Relaxed structures from a DFT study of Si on Ga's site near the interface of Si3N4 on the polar faces of GaN

They can include metastable forms and reference structures, such as a clean host or a free molecule. Learned potentials proposed many of the starting structures, and made any amorphous part.

A periodic cell (Ga74H21N146Si51, charge +1), relaxed in r2SCAN:
292
Lattice="11.4786 0 0 -0.4415 11.4701 0 -0.2932 -0.2245 23.9293" pbc="T T T"
H 7.243 10.293 0.027
N 10.16 1.232 0.451
N 0.037 6.625 0.563
N 9.178 4.405 0.694
N 6.99 1.966 0.801
N 6.12 4.987 0.779
N 3.057 5.773 0.82
N 10.538 9.631 0.783
N 4.299 11.09 0.787
N 1.684 0.424 0.855
N 3.826 2.722 0.854
N 0.767 3.57 0.852
N 8.306 7.356 0.931
N 5.258 8.064 0.924
N 2.165 8.84 0.855
N 7.415 10.4 1.017
Ga 8.738 2.496 1.247
Ga 10.137 7.837 1.345
Ga 9.232 10.971 1.313
Ga 6.527 0.271 1.442
Ga 0.402 1.676 1.356
Ga 5.69 3.169 1.402
Ga 10.941 4.872 1.418
Ga 4.733 6.249 1.406
Ga 1.794 7.008 1.352
Ga 0.836 10.175 1.385
Ga 3.371 0.901 1.452
Ga 2.581 4.101 1.451
Ga 7.841 5.562 1.456
Ga 3.917 9.343 1.493
Ga 7.001 8.612 1.56
N 0.378 1.757 3.339
N 8.797 2.504 3.267
N 10.958 4.832 3.34
N 10.133 7.833 3.312
N 9.225 10.933 3.297
N 6.532 0.195 3.398
N 3.467 0.976 3.406
N 5.651 3.262 3.364
N 7.841 5.556 3.38
N 4.652 6.272 3.442
N 1.806 6.977 3.416
N 3.908 9.371 3.412
N 0.827 10.093 3.363
N 2.604 4.16 3.453
N 6.986 8.589 3.465
Ga 1.685 0.442 3.99
Ga 10.098 1.24 3.991
Ga 7.016 1.992 3.957
Ga 3.911 2.752 4.035
Ga 0.796 3.528 4.004
Ga 9.192 4.266 3.982
Ga 6.08 5.018 4.028
Si 3.019 5.805 4.004
Ga -0.044 6.581 4.027
Ga 8.358 7.33 4.02
Ga 2.142 8.854 4.035
Ga 10.533 9.643 3.981
Ga 7.452 10.422 4.006
Ga 5.208 8.088 4.067
Ga 4.343 11.174 4.057
N 3.019 5.806 5.794
N 7.005 1.988 5.925
N 0.808 3.513 5.947
N 9.209 4.275 5.928
N 10.528 9.645 5.934
N 1.687 0.453 5.957
N 10.093 1.224 5.951
N 3.899 2.748 5.973
N 6.109 5.033 5.957
N -0.065 6.579 5.96
N 8.345 7.343 5.955
N 5.222 8.095 5.988
N 2.132 8.873 5.969
N 7.452 10.412 5.953
N 4.34 11.163 5.995
Ga 6.56 0.208 6.602
Ga 3.442 0.964 6.626
Ga 0.377 1.727 6.626
Ga 8.761 2.49 6.588
Ga 5.676 3.239 6.599
Ga 2.571 4.015 6.587
Ga 10.971 4.785 6.597
Ga 7.883 5.554 6.568
Ga 4.789 6.303 6.585
Ga 1.704 7.091 6.581
Ga 10.101 7.88 6.607
Ga 7.007 8.626 6.58
Ga 3.895 9.379 6.62
Ga 0.804 10.151 6.627
Ga 9.214 10.911 6.612
N 8.757 2.496 8.535
N 5.665 3.236 8.54
N 2.577 4.029 8.533
N 10.989 4.789 8.538
N 7.875 5.565 8.498
N 4.774 6.285 8.52
N 1.724 7.079 8.511
N 10.11 7.902 8.549
N 6.995 8.625 8.517
N 3.891 9.358 8.549
N 6.546 0.194 8.557
N 3.443 0.969 8.573
N 0.389 1.728 8.591
N 0.816 10.145 8.589
N 9.213 10.908 8.567
Ga 9.2 4.299 9.133
Ga -0.053 6.598 9.137
Ga 8.334 7.353 9.125
Ga 5.231 8.081 9.139
Ga 10.085 1.227 9.199
Ga 6.992 1.977 9.194
Ga 3.895 2.752 9.216
Ga 0.832 3.515 9.24
Ga 6.123 5.017 9.156
Ga 3.011 5.799 9.207
Ga 2.134 8.856 9.222
Ga 7.442 10.397 9.193
Ga 4.317 11.143 9.182
Ga 1.705 0.44 9.287
Ga 10.544 9.68 9.291
N 8.344 7.376 11.035
N 10.062 1.242 11.135
N 9.197 4.34 11.051
N 6.138 4.986 11.102
N 3.004 5.8 11.143
N -0.056 6.634 11.052
N 5.244 8.042 11.07
N 4.276 11.092 11.112
N 6.991 1.961 11.156
N 3.892 2.758 11.165
N 0.829 3.527 11.231
N 2.144 8.828 11.174
N 7.427 10.394 11.156
N 1.714 0.425 11.26
N 10.553 9.741 11.316
Ga 6.474 0.155 11.721
Ga 8.773 2.563 11.702
Ga 10.96 4.867 11.655
Ga 7.869 5.622 11.719
Ga 4.796 6.25 11.711
Ga 10.092 7.895 11.735
Ga 6.997 8.585 11.705
Ga 5.664 3.216 11.777
Ga 1.674 7.049 11.822
Ga 3.931 9.28 11.752
Ga 3.484 0.963 11.866
Ga 0.351 1.71 11.852
Ga 2.602 4.05 11.93
Ga 9.125 10.999 11.875
Ga 0.929 10.101 12.013
H 3.733 1.113 13.44
H 0.214 1.523 13.389
N 6.102 -0.004 13.551
N 8.946 2.947 13.551
N 10.795 5.197 13.585
N 8.081 5.773 13.632
N 5.013 6.098 13.603
N 9.998 7.816 13.63
N 6.983 8.279 13.592
N 1.403 7.122 13.74
N 4.059 8.678 13.741
N 2.951 4.271 13.801
N 9.028 -0.013 13.932
N 5.58 3.13 13.865
H -0.014 4.531 14.005
N 1.565 9.811 13.958
H 6.552 3.381 14.083
Si 9.15 4.569 14.083
H 4.264 9.616 14.123
Si 8.401 7.417 14.151
Si 5.496 7.607 14.198
Si -0.217 6.833 14.268
Si 4.557 4.645 14.36
H 0.448 2.657 14.457
Si 2.384 8.332 14.484
H 9.325 10.96 14.483
Si 5.608 1.327 14.586
Si 6.962 11.166 14.62
Si 8.839 1.71 14.713
N 0.551 3.398 15.156
N 7.261 1.367 15.284
Si 2.175 3.901 15.271
Si 0.894 10.594 15.254
N 1.521 0.801 15.509
N 9.204 4.324 15.75
N 10.669 10.639 15.68
N 4.659 0.455 15.908
N 10.098 1.832 15.912
N 3.369 2.733 15.853
N 5.694 7.643 15.908
N 8.469 7.853 15.858
N 6.591 10.167 15.931
N -0.386 6.784 16.018
N 4.711 4.826 16.091
Si 10.614 3.456 16.178
N 2.806 8.037 16.171
Si -0.102 0.799 16.284
Si 3.021 1.171 16.284
H 9.039 5.112 16.362
N 1.955 5.25 16.402
Si 7.039 8.581 16.446
Si 9.805 7.579 16.901
Si 4.376 7.922 16.905
N 1.288 10.022 16.897
Si 5.272 10.858 16.922
Si 4.54 3.334 16.987
H 6.426 2.055 17.075
Si 3.449 5.387 17.207
Si 0.502 5.747 17.157
Si -0.364 10.191 17.3
N 4.249 9.572 17.536
N 11.073 4.204 17.62
Si 2.511 9.163 17.605
N 5.698 2.355 17.729
H 6.807 6.039 17.849
N 2.596 1.345 17.934
N 10.303 8.909 17.945
N -0.144 0.309 18.008
N 9.396 6.429 18.094
N 4.065 6.692 18.107
N 6.856 0.112 18.18
N 3.499 3.996 18.206
N 7.087 8.759 18.16
H 2.045 0.605 18.343
H 8.749 2.132 18.644
N 0.605 6.741 18.596
Si 7.926 5.985 18.802
Si 2.671 2.725 18.942
Si 7.374 10.352 18.886
N 9.641 2.198 19.129
Si 10.062 3.88 19.058
Si 5.921 1.267 19.158
N 8.355 4.421 19.347
N 2.108 8.846 19.342
Si 10.362 0.677 19.42
Si 10.565 6.505 19.376
N 8.98 10.664 19.512
Si 10.113 9.289 19.648
Si 6.502 8.118 19.725
Si 4.275 6.272 19.831
Si 1.606 7.264 19.945
N 4.98 -0.068 19.966
N 1.295 3.022 19.972
N 3.802 2.3 20.14
N 10.926 4.972 20.086
N 5.427 4.898 20.186
N 2.564 5.855 20.281
N 7.5 6.855 20.258
N 9.902 7.764 20.327
N 4.894 7.918 20.282
N 6.641 9.747 20.326
N 6.398 2.469 20.381
Si 7.113 4.033 20.444
N 2.142 0.314 20.52
Si 1.125 4.649 20.616
N -0.027 9.882 20.607
Si 1.717 10.059 20.589
Si 3.775 0.737 20.806
Si 4.894 3.362 20.765
Si 4.782 9.729 20.81
N 10.987 0.934 21.142
Si 1.129 1.594 21.058
H -0.389 10.694 21.123
Si 8.695 7.371 21.476
H 0.166 8.231 21.533
N 0.708 7.368 21.577
N 3.138 9.871 21.687
Si 7.261 10.089 21.923
N 8.363 0.281 22.155
N 7.361 4.302 22.188
N 0.776 4.826 22.331
N 8.206 8.741 22.337
N 4.516 3.633 22.429
N 9.55 6.027 22.381
N 5.531 10.139 22.418
H 7.558 0.826 22.486
N 4.074 0.936 22.488
Si 9.804 1.255 22.495
N 10.121 3.032 22.537
N 1.67 2.294 22.55
H 5.488 6.127 22.581
Si -0.16 6.235 22.648
Si 8.968 4.397 22.842
Si 5.782 4.726 22.945
Si 0.38 3.35 23.049
Si 4.05 10.821 22.96
Si 3.422 2.404 23.051
H 10.17 9.391 23.69
H 7.963 7.295 23.849
H 5.001 7.875 23.831
H 1.923 8.6 23.761

A periodic cell (Ga74H21N146Si51, net moment 1 μB), relaxed in r2SCAN:
292
Lattice="11.4786 0 0 -0.4415 11.4701 0 -0.2932 -0.2245 23.9293" pbc="T T T"
H 7.243 10.289 0.022
N 10.165 1.229 0.436
N 0.042 6.627 0.548
N 9.178 4.406 0.684
N 1.686 0.423 0.842
N 6.99 1.964 0.787
N 3.826 2.722 0.848
N 0.768 3.57 0.844
N 6.122 4.984 0.773
N 3.06 5.773 0.809
N 2.167 8.841 0.85
N 10.54 9.631 0.775
N 4.299 11.089 0.781
N 8.306 7.357 0.923
N 5.259 8.063 0.918
N 7.415 10.399 1.01
Ga 8.738 2.494 1.246
Ga 10.139 7.836 1.343
Ga 9.234 10.971 1.311
Ga 6.53 0.273 1.442
Ga 0.402 1.674 1.353
Ga 5.692 3.166 1.402
Ga 2.581 4.103 1.45
Ga 10.94 4.874 1.416
Ga 4.734 6.248 1.407
Ga 1.795 7.008 1.351
Ga 0.837 10.175 1.384
Ga 3.37 0.9 1.452
Ga 7.844 5.564 1.455
Ga 3.917 9.342 1.492
Ga 7.001 8.611 1.56
N 0.379 1.757 3.334
N 8.796 2.505 3.263
N 10.959 4.831 3.337
N 10.133 7.834 3.308
N 9.226 10.934 3.293
N 6.532 0.196 3.395
N 3.467 0.977 3.403
N 5.651 3.261 3.361
N 2.605 4.161 3.449
N 7.841 5.558 3.376
N 4.653 6.272 3.439
N 1.809 6.977 3.411
N 3.909 9.372 3.409
N 0.828 10.095 3.359
N 6.985 8.59 3.463
Ga 1.685 0.442 3.991
Ga 10.098 1.242 3.987
Ga 7.018 1.992 3.961
Ga 3.911 2.753 4.035
Ga 0.795 3.528 4.004
Ga 9.193 4.267 3.983
Ga 6.083 5.018 4.027
Si 3.02 5.805 4.002
Ga -0.044 6.581 4.024
Ga 8.359 7.332 4.02
Ga 2.142 8.854 4.034
Ga 10.533 9.643 3.981
Ga 7.455 10.423 4.007
Ga 5.208 8.089 4.067
Ga 4.344 11.175 4.057
N 3.021 5.807 5.792
N 10.096 1.225 5.95
N 7.006 1.988 5.929
N 0.811 3.513 5.949
N 9.211 4.276 5.931
N 10.531 9.646 5.936
N 1.69 0.454 5.958
N 3.902 2.749 5.974
N 6.11 5.033 5.958
N -0.062 6.579 5.96
N 8.346 7.343 5.956
N 5.224 8.096 5.989
N 2.134 8.873 5.97
N 7.453 10.413 5.956
N 4.342 11.164 5.996
Ga 6.562 0.209 6.604
Ga 3.444 0.965 6.627
Ga 0.379 1.727 6.627
Ga 8.764 2.49 6.588
Ga 5.678 3.24 6.6
Ga 2.573 4.016 6.588
Ga 10.973 4.786 6.596
Ga 7.886 5.554 6.569
Ga 4.79 6.303 6.585
Ga 1.705 7.091 6.579
Ga 10.103 7.88 6.605
Ga 7.009 8.626 6.58
Ga 3.896 9.38 6.62
Ga 0.807 10.153 6.628
Ga 9.217 10.912 6.611
N 8.758 2.497 8.539
N 5.666 3.238 8.544
N 2.579 4.031 8.537
N 10.991 4.791 8.542
N 7.876 5.567 8.502
N 4.775 6.288 8.522
N 1.726 7.081 8.513
N 6.996 8.626 8.52
N 6.547 0.195 8.562
N 3.445 0.971 8.578
N 0.392 1.729 8.597
N 10.111 7.904 8.55
N 3.892 9.36 8.553
N 0.82 10.149 8.595
N 9.215 10.91 8.57
Ga 9.202 4.3 9.132
Ga -0.052 6.6 9.136
Ga 8.336 7.355 9.124
Ga 5.233 8.083 9.139
Ga 10.087 1.228 9.2
Ga 6.994 1.979 9.194
Ga 3.897 2.755 9.216
Ga 0.833 3.516 9.24
Ga 6.125 5.02 9.155
Ga 3.013 5.801 9.206
Ga 2.135 8.858 9.222
Ga 7.445 10.398 9.191
Ga 4.319 11.146 9.182
Ga 1.708 0.444 9.291
Ga 10.547 9.68 9.289
N 8.347 7.377 11.038
N 10.065 1.243 11.139
N 9.198 4.341 11.055
N 6.14 4.989 11.105
N 3.006 5.802 11.145
N -0.054 6.636 11.055
N 5.247 8.044 11.073
N 4.277 11.094 11.117
N 6.993 1.961 11.161
N 3.895 2.761 11.171
N 0.832 3.53 11.236
N 2.147 8.83 11.178
N 7.432 10.394 11.159
N 1.723 0.43 11.277
N 10.558 9.743 11.321
Ga 6.479 0.154 11.718
Ga 8.775 2.564 11.701
Ga 10.962 4.869 11.652
Ga 7.871 5.624 11.716
Ga 4.798 6.252 11.709
Ga 10.095 7.899 11.732
Ga 7 8.587 11.704
Ga 5.669 3.221 11.776
Ga 1.676 7.051 11.821
Ga 3.933 9.281 11.751
Ga 3.495 0.968 11.866
Ga 0.352 1.714 11.856
Ga 2.603 4.053 11.928
Ga 9.13 10.999 11.873
Ga 0.931 10.103 12.013
H 0.207 1.538 13.395
N 6.101 -0.018 13.548
H 3.806 1.138 13.453
N 8.944 2.949 13.554
N 10.794 5.198 13.586
N 8.081 5.774 13.634
N 5.012 6.099 13.604
N 9.999 7.817 13.631
N 6.983 8.279 13.594
N 1.404 7.123 13.743
N 4.061 8.676 13.746
N 2.951 4.271 13.802
N 9.021 -0.007 13.943
N 5.578 3.135 13.864
H -0.014 4.533 14.004
N 1.574 9.811 13.964
H 6.55 3.379 14.089
Si 9.149 4.571 14.083
Si 8.402 7.417 14.149
H 4.266 9.615 14.123
Si 5.497 7.606 14.197
Si -0.217 6.834 14.266
Si 4.558 4.644 14.356
H 0.444 2.659 14.452
Si 2.386 8.332 14.485
H 9.32 10.964 14.487
Si 5.579 1.318 14.563
Si 6.956 11.171 14.622
Si 8.827 1.711 14.714
N 0.55 3.395 15.157
N 7.244 1.37 15.276
Si 2.174 3.899 15.27
Si 0.896 10.593 15.254
N 1.519 0.801 15.506
N 10.671 10.637 15.678
N 9.203 4.326 15.751
N 4.65 0.446 15.906
N 10.091 1.832 15.913
N 3.367 2.73 15.851
N 5.695 7.642 15.909
N 8.47 7.856 15.858
N 6.588 10.168 15.931
N -0.386 6.784 16.017
N 4.711 4.824 16.089
Si 10.611 3.455 16.175
N 2.805 8.035 16.174
Si -0.106 0.8 16.279
Si 3.018 1.168 16.282
H 9.045 5.117 16.361
N 1.954 5.248 16.401
Si 7.039 8.582 16.444
Si 9.806 7.58 16.898
Si 4.377 7.92 16.905
N 1.29 10.025 16.899
Si 5.269 10.857 16.919
Si 4.54 3.332 16.981
H 6.418 2.045 17.06
Si 3.451 5.385 17.204
Si 0.502 5.746 17.154
Si -0.363 10.193 17.299
N 4.25 9.569 17.537
N 11.072 4.204 17.616
Si 2.512 9.162 17.604
N 5.697 2.35 17.721
H 6.809 6.039 17.843
N 2.593 1.344 17.932
N 10.305 8.91 17.943
N -0.146 0.311 18.003
N 9.397 6.431 18.091
N 4.067 6.689 18.105
N 6.855 0.112 18.175
N 3.5 3.994 18.201
N 7.088 8.759 18.157
H 2.044 0.605 18.343
H 8.746 2.133 18.637
N 0.606 6.741 18.591
Si 7.927 5.986 18.798
Si 2.671 2.724 18.937
Si 7.373 10.353 18.882
N 9.639 2.199 19.12
Si 10.061 3.88 19.053
Si 5.919 1.268 19.153
N 8.354 4.421 19.34
N 2.109 8.844 19.339
Si 10.362 0.68 19.416
Si 10.567 6.506 19.374
N 8.98 10.665 19.506
Si 10.112 9.291 19.645
Si 6.503 8.118 19.723
Si 4.277 6.271 19.828
Si 1.607 7.263 19.942
N 4.979 -0.068 19.958
N 1.295 3.022 19.964
N 3.805 2.298 20.132
N 10.927 4.972 20.08
N 5.427 4.897 20.176
N 2.566 5.853 20.275
N 7.5 6.855 20.253
N 9.902 7.765 20.322
N 4.895 7.917 20.277
N 6.64 9.748 20.321
N 6.398 2.469 20.373
Si 7.113 4.034 20.439
N 2.143 0.314 20.513
Si 1.124 4.647 20.612
N -0.027 9.884 20.601
Si 1.718 10.059 20.585
Si 3.775 0.737 20.801
Si 4.894 3.362 20.76
Si 4.782 9.731 20.806
N 10.988 0.934 21.13
Si 1.128 1.594 21.052
H -0.387 10.698 21.116
Si 8.696 7.37 21.474
H 0.168 8.23 21.525
N 0.709 7.366 21.565
N 3.138 9.872 21.68
Si 7.261 10.092 21.919
N 8.362 0.283 22.145
N 7.361 4.302 22.179
N 0.776 4.825 22.323
N 8.205 8.743 22.325
N 4.516 3.632 22.421
N 9.551 6.026 22.37
N 5.53 10.142 22.409
H 7.563 0.824 22.496
N 4.074 0.936 22.481
Si 9.807 1.253 22.496
N 1.671 2.296 22.54
N 10.123 3.033 22.525
H 5.489 6.121 22.571
Si -0.157 6.236 22.646
Si 8.969 4.396 22.837
Si 5.783 4.722 22.945
Si 3.422 2.404 23.049
Si 0.379 3.35 23.045
Si 4.049 10.822 22.959
H 10.177 9.393 23.683
H 7.96 7.295 23.842
H 5.001 7.873 23.825
H 1.924 8.601 23.756

A periodic cell (Ga74H21N146Si51, charge +1), relaxed in HSE06:
292
Lattice="11.4786 0 0 -0.4415 11.4701 0 -0.2932 -0.2245 23.9293" pbc="T T T"
H 7.248 10.289 0.025
N 10.164 1.231 0.449
N 0.036 6.625 0.554
N 9.18 4.405 0.688
N 6.994 1.964 0.819
N 3.829 2.722 0.849
N 0.77 3.57 0.846
N 6.122 4.987 0.773
N 3.057 5.772 0.838
N 10.539 9.631 0.789
N 4.302 11.085 0.778
N 1.686 0.424 0.874
N 8.309 7.357 0.931
N 5.261 8.062 0.93
N 2.166 8.84 0.861
N 7.417 10.397 1.014
Ga 8.742 2.496 1.246
Ga 10.138 7.836 1.347
Ga 9.232 10.97 1.314
Ga 6.53 0.267 1.442
Ga 3.377 0.901 1.448
Ga 0.404 1.679 1.355
Ga 5.691 3.17 1.399
Ga 10.944 4.872 1.409
Ga 4.736 6.247 1.408
Ga 1.791 7.008 1.352
Ga 0.838 10.174 1.393
Ga 2.582 4.097 1.45
Ga 7.843 5.562 1.451
Ga 3.918 9.342 1.493
Ga 7.004 8.611 1.562
N 0.378 1.758 3.339
N 8.801 2.504 3.267
N 10.96 4.832 3.334
N 10.135 7.831 3.314
N 9.226 10.933 3.298
N 6.534 0.191 3.397
N 3.471 0.976 3.404
N 5.652 3.262 3.363
N 7.842 5.555 3.376
N 4.654 6.271 3.444
N 1.806 6.976 3.417
N 3.91 9.37 3.413
N 0.828 10.092 3.368
N 2.605 4.158 3.453
N 6.988 8.588 3.467
Ga 1.687 0.443 3.984
Ga 10.099 1.24 3.99
Ga 7.018 1.991 3.951
Ga 3.914 2.752 4.034
Ga 0.796 3.529 4.002
Ga 9.194 4.267 3.979
Ga 6.082 5.017 4.027
Si 3.021 5.803 3.999
Ga -0.043 6.578 4.027
Ga 8.359 7.328 4.02
Ga 2.145 8.852 4.036
Ga 10.534 9.641 3.982
Ga 7.454 10.421 4.007
Ga 5.209 8.088 4.067
Ga 4.345 11.173 4.057
N 3.021 5.805 5.79
N 10.095 1.222 5.949
N 7.006 1.986 5.922
N 0.809 3.513 5.945
N 9.211 4.274 5.926
N 10.529 9.643 5.935
N 1.689 0.453 5.953
N 3.901 2.747 5.971
N 6.111 5.032 5.955
N -0.064 6.577 5.959
N 8.346 7.341 5.954
N 5.224 8.094 5.988
N 2.134 8.87 5.969
N 7.454 10.41 5.954
N 4.342 11.161 5.995
Ga 6.562 0.207 6.6
Ga 3.444 0.962 6.623
Ga 0.379 1.725 6.621
Ga 8.762 2.489 6.585
Ga 5.678 3.237 6.596
Ga 2.573 4.013 6.582
Ga 10.972 4.784 6.595
Ga 7.885 5.552 6.567
Ga 4.791 6.301 6.582
Ga 1.706 7.088 6.577
Ga 10.102 7.878 6.606
Ga 7.008 8.624 6.579
Ga 3.897 9.377 6.619
Ga 0.806 10.15 6.623
Ga 9.216 10.91 6.611
N 8.758 2.495 8.532
N 5.667 3.234 8.537
N 2.579 4.028 8.528
N 10.989 4.787 8.536
N 7.876 5.563 8.496
N 4.775 6.283 8.517
N 1.725 7.076 8.508
N 10.111 7.9 8.548
N 6.995 8.623 8.516
N 3.893 9.355 8.548
N 6.548 0.192 8.556
N 3.446 0.966 8.57
N 0.39 1.727 8.587
N 0.817 10.142 8.585
N 9.214 10.906 8.567
Ga 9.202 4.297 9.131
Ga -0.052 6.596 9.135
Ga 8.335 7.351 9.124
Ga 5.233 8.077 9.138
Ga 10.086 1.225 9.194
Ga 6.994 1.976 9.191
Ga 3.896 2.751 9.211
Ga 0.834 3.513 9.234
Ga 6.124 5.015 9.154
Ga 3.013 5.797 9.205
Ga 2.134 8.854 9.218
Ga 7.443 10.395 9.192
Ga 4.32 11.141 9.181
Ga 1.706 0.438 9.28
Ga 10.545 9.677 9.289
N 9.199 4.337 11.05
N 8.344 7.373 11.034
N 10.063 1.24 11.131
N 6.139 4.981 11.1
N 3.006 5.799 11.141
N -0.057 6.631 11.051
N 5.245 8.037 11.069
N 4.28 11.086 11.111
N 6.992 1.96 11.153
N 3.893 2.756 11.161
N 0.832 3.528 11.224
N 2.145 8.826 11.17
N 7.428 10.391 11.158
N 1.715 0.421 11.251
N 10.552 9.738 11.314
Ga 6.475 0.155 11.721
Ga 8.774 2.561 11.699
Ga 10.962 4.864 11.652
Ga 7.871 5.618 11.716
Ga 4.799 6.245 11.711
Ga 10.091 7.891 11.733
Ga 6.998 8.581 11.705
Ga 3.931 9.274 11.747
Ga 0.355 1.71 11.84
Ga 5.664 3.213 11.774
Ga 1.674 7.048 11.82
Ga 3.486 0.958 11.858
Ga 2.605 4.048 11.926
Ga 9.126 10.999 11.869
Ga 0.929 10.1 12.007
H 3.721 1.107 13.437
H 0.222 1.523 13.384
N 8.949 2.946 13.548
N 6.11 0.014 13.554
N 10.8 5.192 13.583
N 8.086 5.766 13.628
N 5.017 6.087 13.603
N 9.993 7.807 13.628
N 6.981 8.267 13.592
N 1.397 7.127 13.738
N 4.057 8.669 13.737
N 2.95 4.272 13.8
N 9.029 -0.005 13.937
N 5.577 3.123 13.87
H -0.014 4.529 14.008
N 1.565 9.81 13.956
H 6.547 3.379 14.086
Si 9.158 4.567 14.077
H 4.265 9.602 14.122
Si 8.399 7.407 14.15
Si 5.494 7.597 14.195
Si -0.221 6.829 14.265
Si 4.553 4.637 14.363
H 0.459 2.653 14.468
Si 2.382 8.334 14.481
H 9.326 10.971 14.488
Si 5.619 1.337 14.594
Si 6.964 11.178 14.624
Si 8.846 1.714 14.715
N 0.559 3.398 15.16
N 7.269 1.372 15.291
Si 2.18 3.908 15.275
Si 0.901 10.595 15.254
N 1.529 0.801 15.512
N 9.211 4.321 15.743
N 10.678 10.646 15.676
N 4.665 0.468 15.906
N 10.11 1.835 15.908
N 3.372 2.74 15.851
N 5.693 7.644 15.905
N 8.467 7.849 15.856
N 6.592 10.171 15.928
N -0.391 6.78 16.014
N 4.704 4.828 16.093
Si 10.62 3.458 16.174
N 2.807 8.039 16.169
Si -0.092 0.802 16.282
Si 3.028 1.178 16.283
H 9.044 5.106 16.356
N 1.951 5.251 16.407
Si 7.037 8.583 16.438
Si 9.805 7.577 16.897
Si 4.378 7.926 16.901
N 1.289 10.022 16.893
Si 5.275 10.863 16.919
Si 4.535 3.337 16.989
H 6.415 2.047 17.073
Si 3.445 5.391 17.207
Si 0.493 5.748 17.155
Si -0.362 10.193 17.296
N 4.247 9.576 17.524
N 11.069 4.212 17.617
Si 2.513 9.162 17.596
N 5.689 2.351 17.726
N 2.596 1.354 17.93
H 6.808 6.048 17.852
N 10.303 8.909 17.936
N -0.14 0.309 18.003
N 9.4 6.428 18.092
N 4.063 6.697 18.104
N 6.846 0.116 18.177
N 3.503 4.002 18.211
N 7.084 8.764 18.153
H 2.045 0.615 18.337
N 0.604 6.745 18.589
H 8.748 2.141 18.67
Si 7.931 5.99 18.802
Si 2.678 2.727 18.943
Si 7.37 10.357 18.877
N 9.653 2.207 19.124
Si 10.065 3.889 19.054
Si 5.908 1.273 19.156
N 8.359 4.427 19.349
N 2.113 8.845 19.333
Si 10.368 0.681 19.416
Si 10.568 6.511 19.375
N 8.98 10.67 19.499
Si 10.111 9.295 19.634
Si 6.503 8.122 19.717
Si 4.276 6.277 19.824
Si 1.605 7.265 19.934
N 4.984 -0.068 19.964
N 1.305 3.029 19.973
N 3.813 2.293 20.134
N 10.933 4.978 20.083
N 5.427 4.904 20.193
N 2.564 5.861 20.274
N 7.5 6.859 20.254
N 9.9 7.772 20.321
N 4.897 7.924 20.272
N 6.643 9.75 20.318
N 6.398 2.479 20.371
Si 7.11 4.046 20.441
N 2.143 0.317 20.511
Si 1.13 4.658 20.611
N -0.023 9.888 20.586
Si 1.721 10.061 20.573
Si 3.776 0.73 20.806
Si 4.897 3.361 20.763
Si 4.787 9.736 20.801
N 10.993 0.936 21.14
Si 1.134 1.6 21.052
H -0.382 10.698 21.103
Si 8.693 7.374 21.469
H 0.152 8.222 21.503
N 0.699 7.364 21.556
N 3.143 9.884 21.67
Si 7.266 10.088 21.914
N 8.374 0.276 22.156
N 7.362 4.304 22.184
N 0.777 4.827 22.326
N 8.202 8.739 22.332
N 4.519 3.628 22.426
N 9.548 6.028 22.373
N 5.535 10.142 22.406
H 7.567 0.825 22.466
N 4.072 0.935 22.486
Si 9.811 1.254 22.497
N 1.673 2.297 22.546
N 10.124 3.031 22.538
H 5.484 6.124 22.577
Si -0.165 6.232 22.636
Si 8.971 4.397 22.838
Si 5.783 4.723 22.938
Si 3.423 2.404 23.045
Si 0.38 3.351 23.043
Si 4.055 10.822 22.951
H 10.174 9.391 23.7
H 5.005 7.871 23.839
H 1.921 8.604 23.769
H 7.97 7.3 23.851
